First-principles data

Rh<sub>3</sub>P<sub>2</sub> (P-4m2), at the r2SCAN equilibrium geometry; LAK (remark: the lattice has imaginary phonons at 295 K in one or more functionals); ρ₀λ product along a (constant mean free path approximation): 16.4 ×10⁻¹⁶ Ω m²; resistivity–mean free path product for transport along c, constant-λ approximation: 14.0 ×10⁻¹⁶ Ω m²; constant-mean-free-path ρλ (harmonic mean over the three principal axes): 15.5 ×10⁻¹⁶ Ω m²
gas-phase reaction SeCl(SMe) → SeCl + SMe; PBE0-D3(BJ); length of the Se-S bond to the dissociating ligand before dissociation: 2.130 angstrom; total Wiberg-Mayer bond order to the leaving ligand: 1.13; k<sub>rel</sub> (relaxed force constant) of the bond undergoing dissociation: 252 N/m; net charge on the dissociating ligand in the undissociated reactant from Bader analysis: -0.03 e; electronic bond dissociation energy without fragment relaxation: 268 kJ/mol
low-density amorphous structure of InGaZnO<sub>4</sub> at 5.53 grams per cubic centimetre, Zn atom (bonded to 4 O at 1.90 to 2.04 Å), defect-free, melt-quenched sample 1; r²SCAN (remark: such values missed their lab check; a learned potential made the glass); ⁶⁷Zn quadrupole coupling constant (C_Q): -19.9 MHz; EFG tensor asymmetry: 0.66
Si<sub>2</sub>N<sub>2</sub>O in the amorphous state, reaction Si-O + HCl → Si-Cl + H-O of one molecule with one Si-O bond, lowest value found among bonds of this type; PBE0-D3(BJ) on r2SCAN+rVV10 geometries (remark: barely checked against measurements; a learned potential made the glass; probably about 0.2 eV too low, to judge by coupled cluster on molecules; the molecule may have easier ways to react; the attacked bond doesn't fully break); transition-state energy relative to the gas-phase molecule and pristine glass: 0.33 eV
single N_Si defect 4.4 Å beneath the Si-terminated t-WSi<sub>2</sub>(112) surface, structural relaxation displaces nitrogen from the site; r2SCAN+rVV10 on rescaled rev-vdW-DF2 geometries (remark: the same calculation in rev-vdW-DF2 missed its lab check on pure metals); formation energy of substitutional N at the Si site relative to NH<sub>3</sub>(g) − 3/2 H<sub>2</sub>(g) and Si(s): 4.30 eV
pristine (110) facet of W, ordered monolayer of the thiol C11H24OS (R-SH → RS* + ½ H2, R = 11-hydroxyundecyl); r2SCAN+rVV10 on rev-vdW-DF2 geometries (remark: this kind of calculation missed its lab check); most favourable monolayer density in terms of energy per molecule (of 3.54, 4.04 and 4.72): 3.54 molecules/nm²
α-quartz SiO2 (P3221), Hf on Si's site next to interstitial H, charge 0, spin 1/2, about C1 symmetry, nucleus: Si with 4 O at 1.60 to 1.62 Å, 3.7 Å from the atom with the most spin; PBEsol on HSE06 geometries (remark: this charge is never the stable one); net spin within the atom's Voronoi cell: 0.004 electrons
the reaction SiCl2OC(CH3)(CHC(CH3)(O))* → acac* + SiCl2* on Co/Si-terminated CoSi(100), acac: acetylacetonate; harmonic transition-state theory on RPBE//rev-vdW-DF2; base-10 logarithm of the forward reaction rate constant in s⁻¹ at 200 °C: 5.8; base-10 logarithm of the forward reaction rate constant in s⁻¹ at 300 °C: 7.1; base-10 logarithm of the forward reaction rate constant in s⁻¹ at 400 °C: 8.0; common logarithm of the rate constant of the back reaction in s⁻¹ per site, at 300 °C and unit coverages: 12.3
NH* + O* → OH* + N* on an Si-terminated tetragonal-phase MoSi<sub>2</sub>(112) slab; RPBE//rev-vdW-DF2; activation barrier from reactants adsorbed at infinite separation: 0.55 eV
butanal adsorbed on Si(100)-(2×1), with one OH and one H on each dimer, and every OH on the same side of the row, coverage 0.85 per nm², intact; RPBE-D3//r2SCAN+rVV10 (remark: not checked against measurements; at best metastable, as a reacted form is lower in r2SCAN+rVV10); E<sub>ad</sub> (negative values indicate attraction to the surface): -0.57 eV
a-In–Ga–Zn–O with cation ratio In:Ga:Zn = 2:3:1, O atom (neighbours Ga at 1.83 Å (which has 4 O), Ga at 1.94 Å (5 O), Zn at 2.25 Å (5 O), In at 2.38 Å (6 O); 2.39 Å from the defect) at an O vacancy (charge +2; the missing O was bonded to 2 Ga and 1 Zn; nearest metals Zn at 1.6 Å, Ga at 2.4 Å, Ga at 2.7 Å, Zn at 3.5 Å and Ga at 3.5 Å); r2SCAN ΔSCF (remark: not checked against measurements; a learned potential made the glass; without the cell's charged background, about 0.2 eV higher per unit of positive charge); O 1s XPS binding energy shift vs. the mean over O atoms in the defect-free film: 0.12 eV
gaseous GeFCl3, name: trichlorofluorogermane; binary-encounter-Bethe (BEB) theory on Hartree-Fock orbitals with an ωB97M-V threshold; maximum total electron ionization cross section σ<sub>max</sub>: 11.7 Å²
bare Pnma-NiSi(010) (b < a, c), MoCl5 adsorbed, supercell area of 1.13 nm²; transition-state theory on rev-vdW-DF2//r2SCAN+rVV10 (remark: not checked against measurements; the slab has a lower form); Arrhenius E<sub>des</sub> for intact molecular desorption at 250 °C: 3.72 eV; log10 of the molecular desorption rate constant in s⁻¹ at 150 °C: -25.4; log10 of the molecular desorption rate constant in s⁻¹ at 250 °C: -16.9; log10 of the molecular desorption rate constant in s⁻¹ at 350 °C: -11.2; log10 of the molecular desorption rate constant in s⁻¹ at 450 °C: -7.1
HfAl (Cmcm), Hf vacancy; RPBE + dilute-defect thermodynamics with r2SCAN vibrations (remark: the same calculation in r2SCAN missed its lab check on diffusion in compounds); base-10 logarithm of the equilibrium number of defects per lattice site at 400 °C in the stoichiometric compound: -19.1; base-10 logarithm of the equilibrium number of defects per lattice site at 400 °C in off-stoichiometric material with 0.2 at.% excess aluminum: -16.3; base-10 logarithm of the equilibrium number of defects per lattice site at 400 °C in off-stoichiometric material with 0.2 at.% excess hafnium: -22.0
wurtzite AlN with Zn on 16.7% of the cation sites and Si on 16.7% of the cation sites, stress-free, one quasi-random Al32Zn8Si8N48 cell; HSE06 (remark: this method missed its lab check); theoretical bandgap (counting any defect levels): 4.0 eV
atomic F adsorbed on bare monoclinic HfO2(-111), coverage 0.76 per nm²; r2SCAN+rVV10 (remark: not checked against measurements); E<sub>ad</sub> (negative values indicate attraction to the surface): -3.22 eV; adsorption energy referenced to half a gas-phase F<sub>2</sub> molecule: -2.35 eV
aqueous conversion of [Hf(SO4)(OH)2(H2O)3] (distorted octahedral, singlet, ligand bound by 1 sulfuryl O) to [Hf(SO4)(OH)2(H2O)2] (octahedral, singlet, ligand bound by 2 sulfuryl O), balanced by liquid water; ligand, in any protonation state: sulfate; r2SCAN-D4/SMD//B3LYP-D4 with no outer waters (remark: not checked against measurements); Gibbs energy change under standard-state conditions at 25 °C: 9.4 kJ/mol
β-Ga<sub>2</sub>O<sub>3</sub> (C2/m), oxygen divacancy, first O site 3-coordinate by Ga, mean 1.91 Å, second O site 3-coordinate by Ga, mean 1.87 Å, spin-only moments 1 μB (charge +3) and 0 μB (charge +2), charge +3 in a higher-lying local minimum; HSE06 (remark: one charge is never the lowest (negative U); the pair isn't bound at some charges); configuration-coordinate difference ΔQ between the q = +3 and q = +2 equilibrium geometries: 4.54 amu^½ Å; largest single-atom relaxation between charge states +3 and +2: 0.35 angstrom
gas-phase dissociative electron attachment e⁻ + RuMeF2 → RuF2⁻ + CH3; CCSD(T)//ωB97X-D3(BJ) (remark: not checked against measurements); thermodynamic threshold (T = 0 K): -0.02 eV
hafnon (HfSiO<sub>4</sub>), Si on the Hf site, charge +2, spin 1, about C1 symmetry, nucleus: Si with 4 O at 1.60 to 1.72 Å, 1.72 Å from the atom with the most spin; r2SCAN on HSE06 geometries (remark: a lower, rearranged state exists); net spin within the atom's Voronoi cell: -0.013 electrons
CuAu-I AlGaAs<sub>2</sub>, Au on the Al site, ordered alloy, elemental reference states for all atomic chemical potentials; rev-vdW-DF2 with HSE06 band edges (remark: not checked against measurements); formation energy (E<sub>F</sub> = E<sub>g</sub>/2): 2.45 eV; most stable charge state with the Fermi level at midgap: -1 e
gaseous YF⁺, doublet, cation of: yttrium monofluoride; ωB97X-D3(BJ); charge on the Y atom from Hirshfeld population analysis (HPA): 1.26 e; charge on the F atom from Hirshfeld population analysis (HPA): -0.26 e; Hirshfeld N<sub>α</sub> − N<sub>β</sub> for the Y atom: 0.99; Hirshfeld N<sub>α</sub> − N<sub>β</sub> for the F atom: 0.01
transition state of the gas-phase ligand exchange Pt(MeCp)(CH3)3 + SiH2Cl2 → Pt(MeCp)(CH3)2Cl + SiH2ClCH3, on the singlet potential energy surface; ωB97X-D3(BJ); length of the developing silicon–carbon bond: 1.89 angstrom; MBO(Si···C) for the bond being formed: 1.03
gas-phase reaction Zr(NHtBu)4 → Zr(NHtBu)3 + NHtBu; a collision-limit estimate on ωB97M(2)//PBE0-D3(BJ) (remark: not checked against measurements); maximum possible log10 k∞ at 200 °C, k∞ in s⁻¹: -22.9; maximum possible log10 k∞ at 300 °C, k∞ in s⁻¹: -15.3; maximum possible log10 k∞ at 400 °C, k∞ in s⁻¹: -9.9
ZrHfO<sub>4</sub> (Pc), H interstitial adjacent to a vacancy on the Zr sublattice, atomically ordered alloy, global-minimum geometry for each charge state q; HSE06 (remark: not checked against measurements); ΔE<sub>f</sub> (q = -3, E<sub>F</sub> = E<sub>VBM</sub>) at a hydrostatic volume change ΔV/V<sub>0</sub> = -1.5%: 138 meV; ΔE<sub>f</sub> (q = -3, E<sub>F</sub> = E<sub>VBM</sub>) at a hydrostatic volume change ΔV/V<sub>0</sub> = +1.5%: -140 meV; ΔE<sub>form</sub> (-2% biaxial strain, (001) plane, q = -3, E<sub>F</sub> at VBM): 22 meV; ΔE<sub>form</sub> (+2% biaxial strain, (001) plane, q = -3, E<sub>F</sub> at VBM): -168 meV; change in defect formation energy at -1% strain under uniaxial stress along [100], charge state -3, Fermi level at the VBM: -35 meV; change in defect formation energy at +1% strain under uniaxial stress along [100], charge state -3, Fermi level at the VBM: 24 meV
the gas-phase ligand exchange MoCp2Cl2 + AlH3 → MoHCp2Cl + AlH2Cl; transition-state theory with Eckart tunneling on PBE0-D3(BJ)//ωB97X-D3(BJ) (remark: not checked against measurements; overstated, as the saddle lies below the reactants); log10 rate constant (cm3 molecule-1 s-1, 100 °C, high-P limit): -14.3; log10 rate constant (cm3 molecule-1 s-1, 200 °C, high-P limit): -14.3; log10 rate constant (cm3 molecule-1 s-1, 300 °C, high-P limit): -14.3; log10 rate constant (cm3 molecule-1 s-1, 400 °C, high-P limit): -14.3
the reaction Ta(CH3O)2(NH)* → Ta(CH3OH)(CH3O)N* on N-terminated ε-TaN(10-11); harmonic transition-state theory on optB88-vdW//rev-vdW-DF2 (remark: the same calculation in rev-vdW-DF2 missed its lab check on barriers); base-10 logarithm of the forward reaction rate constant in s⁻¹ at 200 °C: -6.7; base-10 logarithm of the forward reaction rate constant in s⁻¹ at 300 °C: -3.3; base-10 logarithm of the forward reaction rate constant in s⁻¹ at 400 °C: -0.9; base-10 logarithm of the reverse reaction rate constant in s⁻¹ at 300 °C: 9.1
the gas-phase ion-pair formation e⁻ + MoOFCl → MoOCl⁺ + F⁻ + e⁻; B2GP-PLYP-D3(BJ)//ωB97X-D3(BJ) (remark: not checked against measurements); thermodynamic threshold (T = 0 K): 10.49 eV
CH<sub>3</sub>C(O)CHC(CH<sub>2</sub>)O* → CH<sub>3</sub>CCHC(CH<sub>2</sub>)O* + O* on Mo(321); harmonic transition-state theory on RPBE//rev-vdW-DF2; base-10 logarithm of the forward reaction rate constant in s⁻¹ at 200 °C: 1.2; base-10 logarithm of the forward reaction rate constant in s⁻¹ at 300 °C: 3.2; base-10 logarithm of the forward reaction rate constant in s⁻¹ at 400 °C: 4.7; common logarithm of the rate constant of the back reaction in s⁻¹ per site, at 300 °C and unit coverages: -8.1
CH<sub>2</sub>NH<sub>2</sub>* → CHNH<sub>2</sub>* + H* on Ru(0001); harmonic transition-state theory on r2SCAN+rVV10//rev-vdW-DF2 (remark: the same calculation in rev-vdW-DF2 missed its lab check on barriers); base-10 logarithm of the forward reaction rate constant in s⁻¹ at 200 °C: 10.7; base-10 logarithm of the forward reaction rate constant in s⁻¹ at 300 °C: 11.1; base-10 logarithm of the forward reaction rate constant in s⁻¹ at 400 °C: 11.4; common logarithm of the rate constant of the back reaction in s⁻¹ per site, at 300 °C and unit coverages: 7.9
F-substituted ZnO (P63mc, O-site dopant fraction 6.25%, dopant concentration 2.6×10²¹ cm⁻³), neutral dopants in a periodic supercell, undoped r2SCAN lattice parameters, without SOC; r²SCAN (remark: the same calculation in HSE06 missed its lab check); Fermi energy E<sub>F</sub> above the valence-band maximum (VBM): 2.781 eV; upward shift of the absorption onset energy: 1.778 eV; optical effective mass of the conduction electrons: 0.594 m_0; unscreened plasma frequency: 2.48 eV
substitutional C on the Ti site 1.3 Å below the Si-terminated C49-TiSi<sub>2</sub>(021) surface, axes a < c < b, C relaxes off the site; rev-vdW-DF2 (remark: this method missed its lab check on pure metals; the real surface would probably be partly covered by its own adatoms); reaction energy for C substitution on the Ti site, consuming CH<sub>4</sub>(g) and producing 2 H<sub>2</sub>(g) and Ti(s): 4.74 eV; solute segregation energy (zero at the corresponding site 4.5 Å deep, negative where this site is more stable): -0.77 eV